Relaxed structures from a DFT study of Co on Al's site in Al8SbAs7 (F-43m)

They can include metastable forms and reference structures, such as a clean host or a free molecule. Learned potentials proposed many of the starting structures, and made any amorphous part.

A periodic cell (Al31As28CoSb4, charge +1, net moment 1 μB), relaxed in HSE06:
64
Lattice="0 11.485 0 -11.485 0 0 0 0 11.485" pbc="T T T"
As -2.887 2.876 0.004
As -8.612 8.601 0.004
Sb -11.445 0.042 0.063
Al -4.326 1.422 1.427
Al -7.252 4.235 1.443
Al -1.439 4.313 1.41
Al -10.065 7.162 1.427
Al -7.175 10.048 1.411
Co -9.947 1.541 1.534
Al -4.247 7.24 1.469
Al -1.492 9.996 1.52
As -5.75 2.877 2.848
As -8.61 5.737 2.848
As -2.885 0.008 2.871
As -0.039 2.836 2.858
As -2.883 5.734 2.863
As -11.48 8.602 2.871
As -5.754 8.605 2.864
As -8.651 11.448 2.858
Al -7.261 1.515 4.208
Al -9.973 4.226 4.208
Al -1.506 7.229 4.23
Al -4.258 9.981 4.23
Al -1.454 1.42 4.322
Al -4.325 4.306 4.3
Al -7.182 7.163 4.299
Al -10.067 10.033 4.321
As -8.617 2.87 5.748
As -2.883 2.873 5.731
As -5.744 5.744 5.73
Sb -0.015 5.735 5.733
As -8.614 8.604 5.731
As -2.875 8.612 5.747
Sb -5.752 11.473 5.733
As -0.006 11.48 5.736
Al -10.065 1.423 7.164
Al -4.257 1.512 7.231
Al -1.505 4.244 7.23
Al -7.169 4.319 7.165
Al -9.975 7.23 7.231
Al -4.317 7.17 7.167
Al -7.243 9.982 7.23
Al -1.431 10.056 7.165
As -8.601 0.022 8.6
As -11.465 2.886 8.6
As -5.749 2.877 8.605
As -8.61 5.738 8.605
As -2.866 5.757 8.608
As -5.73 8.621 8.608
As -0.01 8.629 8.625
As -2.859 11.478 8.626
Al -1.481 1.546 9.983
Al -4.256 4.261 9.973
Al -7.226 7.231 9.973
Al -9.941 10.006 9.983
Al -7.178 1.456 10.053
Al -10.031 4.31 10.053
Al -1.431 7.172 10.061
Al -4.315 10.056 10.061
As -5.753 0.005 11.474
As -8.645 2.842 11.466
As -11.483 5.735 11.475
Sb -5.739 5.748 11.477
As -2.855 8.633 11.477

A periodic cell (Al31As28CoSb4, net moment 4 μB), relaxed in HSE06:
64
Lattice="0 11.485 0 -11.485 0 0 0 0 11.485" pbc="T T T"
As -2.884 2.876 0.004
As -8.609 8.599 0
Sb -11.445 0.033 0.056
Al -4.321 1.425 1.428
Al -1.442 4.312 1.432
Al -10.06 7.165 1.428
Al -7.17 10.035 1.426
Al -7.25 4.242 1.453
Al -4.248 7.233 1.486
Al -1.49 9.995 1.493
Co -9.926 1.55 1.567
As -2.88 0.001 2.868
As -5.75 2.873 2.854
As -0.026 2.855 2.85
As -8.614 5.741 2.858
As -2.879 5.738 2.872
As -5.743 8.603 2.87
As -0.003 8.602 2.871
As -8.627 11.435 2.863
Al -7.257 1.499 4.223
Al -10.003 4.241 4.226
Al -4.257 9.993 4.249
Al -1.442 1.43 4.306
Al -4.323 4.304 4.305
Al -7.18 7.163 4.306
Al -1.503 7.232 4.254
Al -10.063 10.031 4.317
Sb -5.754 0.004 5.734
As -8.627 2.866 5.732
As -2.879 2.869 5.734
As -5.746 5.739 5.739
Sb -0.005 5.74 5.74
As -8.616 8.604 5.74
As -0.004 11.482 5.733
As -2.875 8.619 5.751
Al -10.06 1.424 7.167
Al -4.252 1.498 7.239
Al -1.497 4.245 7.232
Al -7.182 4.305 7.163
Al -9.99 7.232 7.243
Al -4.315 7.173 7.171
Al -7.242 9.994 7.231
Al -1.431 10.059 7.174
As -8.615 0.012 8.611
As -11.475 2.872 8.61
As -5.755 2.869 8.606
As -8.615 5.731 8.607
As -2.872 5.748 8.607
As -5.737 8.618 8.605
As -0.006 8.627 8.625
As -2.858 11.483 8.628
Al -1.471 1.516 10.019
Al -4.258 4.251 9.982
Al -7.232 7.228 9.98
Al -9.976 10.007 10.012
Al -7.186 1.442 10.059
Al -10.043 4.302 10.057
Al -1.434 7.171 10.055
Al -4.315 10.054 10.055
As -8.635 2.855 11.477
Sb -5.738 5.748 11.475
As -0.005 5.736 11.48
As -2.868 8.619 11.476
As -5.75 11.482 11.481

A periodic cell (Al31As28CoSb4, charge +2), relaxed in DD-RSH-CAM:
64
Lattice="0 11.485 0 -11.485 0 0 0 0 11.485" pbc="T T T"
As -2.898 2.875 0.016
Sb -5.74 5.737 0.015
As -8.607 8.584 0.011
As -2.822 8.665 -0.001
Sb -11.329 0.151 0.187
Al -4.334 1.411 1.428
Al -7.276 4.199 1.45
Al -1.471 4.345 1.393
Al -10.07 7.147 1.421
Al -7.142 10.014 1.394
Al -4.23 7.264 1.462
Al -1.456 10.027 1.533
Co -9.917 1.577 1.665
As -0.115 2.848 2.837
As -8.617 5.73 2.846
As -8.631 11.379 2.834
As -2.888 0.009 2.877
As -5.751 2.864 2.852
As -2.9 5.736 2.875
As -11.467 8.592 2.873
As -5.75 8.589 2.879
Al -7.283 1.494 4.173
Al -9.993 4.201 4.165
Al -1.517 7.238 4.211
Al -4.253 9.975 4.219
Al -1.479 1.42 4.337
Al -4.341 4.301 4.308
Al -7.188 7.145 4.304
Al -10.068 10.017 4.328
As -0.004 -0.001 5.726
As -8.629 2.861 5.738
As -2.9 2.875 5.747
As -5.75 5.74 5.739
Sb -0.016 5.732 5.74
As -8.611 8.592 5.737
As -2.87 8.615 5.766
Sb -5.755 11.469 5.754
Al -10.072 1.42 7.157
Al -1.519 4.243 7.237
Al -7.179 4.308 7.154
Al -9.985 7.241 7.241
Al -4.322 7.167 7.166
Al -7.252 9.967 7.237
Al -1.423 10.069 7.165
Al -4.252 1.503 7.251
As -8.608 0.024 8.597
As -11.46 2.89 8.598
As -5.773 2.867 8.615
As -8.612 5.731 8.602
As -2.87 5.769 8.618
As -5.717 8.623 8.613
As -0.009 8.657 8.651
As -2.828 11.483 8.658
Al -4.258 4.246 9.943
Al -7.222 7.227 9.943
Al -1.45 1.554 9.999
Al -9.935 10.027 9.996
Al -7.189 1.434 10.06
Al -10.035 4.305 10.056
Al -1.428 7.184 10.064
Al -4.301 10.059 10.063
As -8.683 2.8 11.471
As -0.002 5.736 11.466
As -5.748 11.482 11.472

A periodic cell (Al31As28CoSb4, charge +2, net moment 2 μB), relaxed in DD-RSH-CAM:
64
Lattice="0 11.485 0 -11.485 0 0 0 0 11.485" pbc="T T T"
As -2.893 2.879 0.019
Sb -5.737 5.745 0.024
As -8.608 8.592 0.02
Sb -0.008 11.478 0.021
Al -4.332 1.418 1.426
Al -1.45 4.332 1.414
Al -10.07 7.152 1.425
Al -7.154 10.037 1.413
Co -9.938 1.55 1.547
Al -7.262 4.226 1.458
Al -4.237 7.253 1.476
Al -1.501 9.984 1.523
As -2.879 0.016 2.873
As -5.74 2.879 2.855
As -0.096 2.886 2.906
As -8.609 5.746 2.857
As -2.889 5.737 2.88
As -11.468 8.606 2.874
As -5.749 8.6 2.881
As -8.599 11.39 2.905
Al -7.26 1.517 4.192
Al -9.97 4.225 4.192
Al -1.504 7.242 4.212
Al -4.245 9.984 4.214
Al -1.46 1.42 4.34
Al -4.327 4.303 4.312
Al -7.183 7.16 4.311
Al -10.065 10.028 4.34
As -2.885 2.874 5.743
As -5.75 5.738 5.735
As -8.612 8.601 5.744
As -0.005 11.48 5.746
As -8.617 2.868 5.755
Sb -0.012 5.733 5.752
As -2.875 8.61 5.76
Sb -5.752 11.473 5.752
Al -10.066 1.421 7.165
Al -4.247 1.515 7.237
Al -1.509 4.232 7.244
Al -7.172 4.313 7.162
Al -9.972 7.241 7.238
Al -4.322 7.161 7.165
Al -7.254 9.978 7.243
Al -1.427 10.06 7.167
As -8.608 0.025 8.61
As -11.46 2.88 8.611
As -5.754 2.873 8.609
As -8.61 5.732 8.609
As -2.866 5.761 8.613
As -5.724 8.617 8.61
As -0.016 8.622 8.632
As -2.865 11.47 8.633
Al -1.495 1.546 9.969
Al -4.253 4.253 9.951
Al -7.233 7.236 9.952
Al -9.941 9.991 9.97
Al -7.176 1.452 10.056
Al -10.031 4.311 10.056
Al -1.432 7.17 10.072
Al -4.318 10.054 10.071
As -8.612 2.873 11.437
As -5.751 0.004 11.475
As 0.001 5.733 11.474
As -2.858 8.63 11.482

A periodic cell (Al31As28CoSb4, charge -1, net moment 3 μB), relaxed in DD-RSH-CAM:
64
Lattice="0 11.485 0 -11.485 0 0 0 0 11.485" pbc="T T T"
Sb -11.473 0.014 0.007
As -2.869 2.869 0.002
Sb -5.739 5.747 0.005
As -8.617 8.617 0.001
Al -4.318 1.43 1.43
Al -10.056 7.169 1.43
Co -9.974 1.512 1.523
Al -7.248 4.238 1.458
Al -1.433 4.305 1.452
Al -4.252 7.234 1.489
Al -1.479 10.007 1.46
Al -7.181 10.053 1.453
As -2.867 0.005 2.864
As -5.752 2.869 2.867
As -0.044 2.891 2.889
As -8.617 5.734 2.868
As -2.881 5.744 2.868
As -11.481 8.619 2.864
As -5.742 8.605 2.868
As -8.595 11.442 2.889
Al -7.243 1.458 4.242
Al -10.028 4.243 4.242
Al -1.489 7.234 4.243
Al -4.252 9.998 4.243
Al -1.434 1.454 4.305
Al -4.319 4.304 4.305
Al -7.182 7.168 4.305
Al -10.032 10.052 4.305
Sb -5.733 0.003 5.748
As -0.001 0 5.732
As -8.619 2.867 5.73
As -2.883 2.87 5.742
As -5.749 5.738 5.74
Sb -11.484 5.753 5.748
As -8.616 8.603 5.743
As -2.871 8.615 5.74
Al -10.057 1.429 7.172
Al -4.253 1.493 7.237
Al -1.492 4.247 7.23
Al -7.185 4.301 7.171
Al -9.993 7.233 7.237
Al -4.314 7.173 7.171
Al -7.239 9.995 7.229
Al -1.43 10.056 7.171
As -8.616 0.001 8.613
As -5.746 2.868 8.607
As 0 2.87 8.613
As -8.618 5.74 8.607
As -2.875 5.743 8.613
As -5.744 8.611 8.613
As -0.004 8.61 8.608
As -2.876 11.482 8.608
Al -1.482 1.466 10.004
Al -4.258 4.245 9.998
Al -7.241 7.228 9.998
Al -10.021 10.004 10.004
Al -7.185 1.449 10.056
Al -10.037 4.301 10.056
Al -1.434 7.172 10.054
Al -4.314 10.053 10.054
As -8.601 2.885 11.443
As -0.004 5.736 11.481
As -2.876 8.61 11.48
As -5.75 11.482 11.481

A periodic cell (Al31As28CoSb4, charge -2, net moment 2 μB), relaxed in DD-RSH-CAM with forces of up to 0.11 eV/Å left:
64
Lattice="0 11.485 0 -11.485 0 0 0 0 11.485" pbc="T T T"
As -2.868 2.862 -0.001
Sb -5.738 5.748 0.01
As -0.011 5.727 0.003
As -8.624 8.618 -0.001
As -5.759 11.476 0.003
Sb -11.397 0.089 0.087
Al -4.317 1.426 1.431
Al -10.06 7.169 1.431
Al -1.45 10.036 1.429
Co -9.87 1.616 1.502
Al -7.256 4.231 1.454
Al -1.422 4.278 1.479
Al -4.247 7.239 1.489
Al -7.208 10.064 1.48
As -0.017 2.843 2.853
As -5.762 2.858 2.871
As -8.628 5.724 2.871
As -2.884 5.742 2.87
As -5.744 8.602 2.87
As -0.003 8.623 2.861
As -8.643 11.469 2.853
As -2.863 11.483 2.861
Al -7.271 1.427 4.226
Al -10.06 4.215 4.226
Al -1.486 7.232 4.241
Al -4.254 10 4.241
Al -1.418 1.469 4.284
Al -4.324 4.296 4.303
Al -7.191 7.163 4.303
Al -10.017 10.068 4.284
As -8.625 2.862 5.727
As -2.881 2.867 5.74
As -5.753 5.733 5.74
As -8.619 8.605 5.74
As -2.875 8.611 5.741
As -0.003 11.483 5.725
Sb -5.735 0.005 5.751
Sb -11.481 5.751 5.751
Al -10.062 1.425 7.172
Al -4.246 1.497 7.237
Al -1.493 4.243 7.231
Al -7.192 4.293 7.17
Al -9.989 7.24 7.237
Al -4.318 7.168 7.173
Al -7.243 9.993 7.232
Al -1.429 10.057 7.169
As -5.746 2.862 8.604
As -0.011 2.858 8.619
As -8.624 5.74 8.604
As -2.878 5.739 8.616
As -5.747 8.608 8.616
As -0.007 8.611 8.61
As -8.628 11.475 8.619
As -2.875 11.48 8.61
Al -1.46 1.425 10.036
Al -4.261 4.238 10.002
Al -7.249 7.225 10.002
Al -10.061 10.026 10.035
Al -7.193 1.448 10.055
Al -10.038 4.293 10.055
Al -1.433 7.169 10.058
Al -4.317 10.053 10.058
As -8.581 2.905 11.411
As -2.871 8.615 11.48

A periodic cell (Al31As28CoSb4, charge -2, net moment 2 μB), relaxed in DD-RSH-CAM:
64
Lattice="0 11.485 0 -11.485 0 0 0 0 11.485" pbc="T T T"
Sb -11.469 0.017 0.012
As -2.867 2.865 0.006
As -8.621 8.619 0.006
Al -4.313 1.431 1.437
Al -10.055 7.173 1.437
Co -9.961 1.525 1.519
Al -7.253 4.233 1.472
Al -1.444 4.298 1.46
Al -4.243 7.243 1.498
Al -7.188 10.042 1.46
Al -1.489 9.998 1.47
As -2.866 0.007 2.864
As -5.747 2.866 2.867
As -0.041 2.893 2.888
As -8.62 5.739 2.867
As -2.879 5.744 2.87
As -11.479 8.62 2.864
As -5.742 8.607 2.87
As -8.593 11.445 2.888
Al -7.249 1.468 4.239
Al -10.019 4.237 4.238
Al -1.497 7.242 4.237
Al -4.245 9.989 4.237
Al -1.443 1.458 4.299
Al -4.315 4.296 4.297
Al -7.19 7.171 4.297
Al -10.028 10.043 4.299
As -8.621 2.865 5.733
As -2.882 2.873 5.735
As -5.749 5.737 5.739
As -8.613 8.604 5.735
As -2.872 8.614 5.741
As -0.007 11.479 5.731
Sb -5.733 0.004 5.754
Sb -11.482 5.753 5.754
Al -10.055 1.431 7.177
Al -1.504 4.236 7.243
Al -7.196 4.29 7.177
Al -4.309 7.177 7.181
Al -7.25 9.983 7.243
Al -1.444 10.043 7.181
Al -4.239 1.507 7.25
Al -9.979 7.247 7.25
As -8.62 0.005 8.614
As -11.481 2.866 8.614
As -5.746 2.875 8.605
As -8.611 5.74 8.605
As -2.875 5.748 8.614
As -5.738 8.611 8.614
As -0.005 8.614 8.607
As -2.872 11.481 8.607
Al -7.189 1.453 10.043
Al -1.491 1.473 9.997
Al -4.245 4.233 9.989
Al -10.033 4.297 10.043
Al -7.253 7.241 9.989
Al -1.442 7.181 10.044
Al -10.013 9.995 9.997
Al -4.305 10.044 10.044
As -8.595 2.891 11.435
Sb -5.739 5.747 11.484
As -0.008 5.737 11.478
As -2.876 8.611 11.475
As -5.749 11.478 11.478

A periodic cell (Al31As28CoSb4, charge +1, net moment 1 μB), relaxed in DD-RSH-CAM with forces of up to 0.11 eV/Å left:
64
Lattice="0 11.485 0 -11.485 0 0 0 0 11.485" pbc="T T T"
As -2.886 2.877 0.004
As -8.61 8.602 0.004
Sb -0.011 11.476 0.004
Al -4.326 1.424 1.424
Al -7.244 4.243 1.439
Al -1.445 4.32 1.417
Al -10.063 7.162 1.424
Al -7.167 10.042 1.417
Co -9.941 1.546 1.537
Al -4.252 7.236 1.471
Al -1.501 9.986 1.514
As -5.747 2.879 2.848
As -8.608 5.739 2.848
As -2.883 0.009 2.868
As -0.076 2.882 2.897
As -2.886 5.739 2.863
As -11.478 8.604 2.868
As -5.748 8.601 2.863
As -8.605 11.412 2.897
Al -7.249 1.511 4.214
Al -9.977 4.238 4.214
Al -1.503 7.231 4.226
Al -4.256 9.984 4.226
Al -1.458 1.425 4.326
Al -4.324 4.307 4.301
Al -7.181 7.163 4.3
Al -10.062 10.029 4.326
As -0.003 -0.001 5.733
As -8.619 2.868 5.746
As -2.886 2.874 5.736
As -5.746 5.742 5.731
Sb -0.017 5.743 5.742
As -8.614 8.601 5.736
As -2.875 8.612 5.745
Sb -5.744 11.471 5.742
Al -10.065 1.423 7.166
Al -4.259 1.516 7.231
Al -1.504 4.243 7.232
Al -7.171 4.316 7.165
Al -9.971 7.228 7.231
Al -4.318 7.169 7.167
Al -7.244 9.984 7.232
Al -1.429 10.059 7.16
As -8.602 0.021 8.602
As -11.466 2.886 8.602
As -5.748 2.877 8.603
As -8.61 5.739 8.604
As -2.868 5.754 8.61
As -5.733 8.619 8.61
As -0.01 8.623 8.617
As -2.865 11.478 8.617
Al -1.49 1.544 9.976
Al -4.259 4.26 9.977
Al -7.227 7.228 9.977
Al -9.944 9.997 9.975
Al -7.171 1.455 10.05
Al -10.032 4.316 10.051
Al -1.431 7.171 10.061
Al -4.316 10.056 10.061
As -8.609 2.878 11.432
As -5.751 0.002 11.476
As -0.001 5.737 11.476
Sb -5.735 5.752 11.478
As -2.865 8.623 11.477

A periodic cell (Al31As28CoSb4, net moment 4 μB), relaxed in DD-RSH-CAM:
64
Lattice="0 11.485 0 -11.485 0 0 0 0 11.485" pbc="T T T"
As -2.882 2.884 0.009
As -8.606 8.604 0.006
Al -4.318 1.423 1.426
Al -10.06 7.164 1.426
Al -7.157 10.032 1.442
Co -9.944 1.522 1.548
Al -7.255 4.239 1.455
Al -1.439 4.317 1.452
Al -4.245 7.233 1.494
Al -1.502 9.985 1.506
As -2.875 0.011 2.872
As -5.749 2.869 2.854
As -0.053 2.88 2.877
As -8.621 5.736 2.861
As -2.881 5.743 2.875
As -11.477 8.608 2.874
As -5.736 8.594 2.874
As -8.579 11.394 2.91
Al -7.244 1.502 4.237
Al -10.026 4.248 4.233
Al -4.246 9.991 4.242
Al -1.438 1.449 4.309
Al -4.326 4.31 4.303
Al -7.181 7.158 4.305
Al -1.501 7.242 4.25
Al -10.05 10.032 4.329
As -0.002 0.003 5.732
As -8.628 2.869 5.729
As -2.885 2.874 5.734
As -5.747 5.738 5.742
Sb -0.006 5.755 5.747
As -8.613 8.594 5.744
Sb -5.74 11.476 5.743
As -2.873 8.619 5.752
Al -10.058 1.425 7.167
Al -4.247 1.52 7.241
Al -7.186 4.308 7.165
Al -1.501 4.252 7.23
Al -9.985 7.236 7.247
Al -4.315 7.173 7.172
Al -7.244 9.986 7.234
Al -1.425 10.062 7.168
As -8.608 0.011 8.604
As -11.474 2.882 8.6
As -5.753 2.872 8.603
As -8.614 5.737 8.606
As -2.874 5.75 8.611
As -5.735 8.617 8.61
As -0.01 8.615 8.616
As -2.869 11.476 8.619
Al -1.489 1.54 9.997
Al -4.258 4.254 9.987
Al -7.233 7.231 9.987
Al -9.966 9.989 9.989
Al -7.183 1.449 10.054
Al -10.035 4.306 10.053
Al -1.432 7.168 10.06
Al -4.321 10.055 10.062
As -8.609 2.878 11.438
Sb -0.036 11.447 11.449
As -5.754 0.001 11.482
Sb -5.739 5.749 11.483
As -0.002 5.731 11.48
As -2.876 8.611 11.475

A periodic cell (Al31As28CoSb4, net moment 2 μB), relaxed in DD-RSH-CAM:
64
Lattice="0 11.485 0 -11.485 0 0 0 0 11.485" pbc="T T T"
As -2.888 2.887 0.015
Sb -5.742 5.745 0.003
As -8.6 8.602 0.013
As -5.751 11.479 -0.001
Al -4.326 1.426 1.429
Al -1.446 4.327 1.446
Al -10.057 7.164 1.431
Al -7.156 10.032 1.448
Co -9.963 1.527 1.531
Al -7.257 4.23 1.454
Al -4.245 7.232 1.49
Al -1.506 9.981 1.523
As -2.882 0.012 2.875
As -5.755 2.87 2.86
As -0.073 2.868 2.866
As -8.616 5.733 2.859
As -2.883 5.746 2.877
As -11.475 8.606 2.876
As -5.731 8.594 2.875
As -8.62 11.408 2.86
Al -7.262 1.481 4.22
Al -10.012 4.23 4.221
Al -1.448 1.441 4.319
Al -4.325 4.307 4.304
Al -7.182 7.163 4.304
Al -1.501 7.24 4.252
Al -10.041 10.034 4.32
Al -4.252 9.991 4.251
Sb -5.745 0.008 5.74
As -8.622 2.866 5.729
As -2.886 2.875 5.741
As -5.748 5.741 5.736
Sb -0.001 5.743 5.739
As -8.613 8.597 5.748
As -0.001 11.48 5.73
As -2.872 8.619 5.753
Al -10.059 1.425 7.161
Al -4.245 1.506 7.245
Al -7.181 4.308 7.163
Al -1.503 4.253 7.233
Al -9.983 7.235 7.249
Al -4.318 7.173 7.171
Al -7.235 9.988 7.231
Al -1.427 10.062 7.171
As -8.602 0.017 8.599
As -11.467 2.887 8.598
As -5.747 2.873 8.601
As -8.612 5.736 8.607
As -2.876 5.753 8.613
As -5.735 8.614 8.613
As -0.007 8.625 8.626
As -2.856 11.482 8.633
Al -1.486 1.554 10.001
Al -4.261 4.255 9.988
Al -7.232 7.228 9.988
Al -9.94 9.991 9.992
Al -7.17 1.447 10.05
Al -10.037 4.314 10.055
Al -1.433 7.168 10.06
Al -4.317 10.055 10.06
As -8.617 2.864 11.43
As -0.002 5.739 11.483
As -2.868 8.618 11.477
Sb -0.018 11.458 11.473
